Calculated properties

formula, symmetry, system, functional, remark, result
monoclinic ordered Sn0.5Si0.5O2, "P2_1, monoclinic", "N_O defect (site 7 of 8), 1-in-16 replacement", PBEsol, -, net spin magnetic moment per cell 1 μ_B; maximum atom-resolved spin moment 0.292 μ_B
ordered In0.5Ga0.5S, -, "Ge_Ga defect in a sheet, 11.1% Ge doping", HSE06, doubtful, net spin magnetic moment per cell 1 μ_B
hexagonal ordered W0.5Mo0.5SeTe, "P-6m2, hexagonal", "neutral v_W defect, calculated in a cell of 24 atoms", LDA, "doubtful: the moment doesn't fit the electron count, so bands are partly filled on this k-mesh", net spin magnetic moment per cell 0.545 μ_B; maximum atom-resolved spin moment 0.081 μ_B
rhombohedral K3CO3F, "R-3c, rhombohedral", "neutral v_F defect, calculated in a cell of 32 atoms", PBE, -, net spin magnetic moment per cell 1 μ_B; maximum atom-resolved spin moment 0.019 μ_B
trigonal GaAl2Sb3, "P3m1, trigonal", "neutral v_Sb defect (next to 3 Al and 1 Ga), calculated in a cell of 24 atoms", LDA, doubtful, net spin magnetic moment per cell 0.004 μ_B; maximum atom-resolved spin moment 0.001 μ_B
rhombohedral NiBi2TiS6, "R3, rhombohedral", "Hg_Bi defect (site 2 of 2), 1-in-8 replacement", r2SCAN, "not the ground state; doubtful: the moment doesn't fit the electron count, so bands are partly filled on this k-mesh", net spin magnetic moment per cell 7.138 μ_B; maximum atom-resolved spin moment 1.319 μ_B
GaAlO3, R3, "neutral Ga vacancy (6-fold site), 40-atom cell", PBE+D3, -, net spin magnetic moment per cell 3 μ_B; maximum atom-resolved spin moment 0.183 μ_B
orthorhombic niobium(V) oxide (Nb2O5), "Pbam, orthorhombic", "neutral F_i defect, calculated in a cell of 28 atoms", AM05, doubtful, net spin magnetic moment per cell 0.004 μ_B; maximum atom-resolved spin moment 0.001 μ_B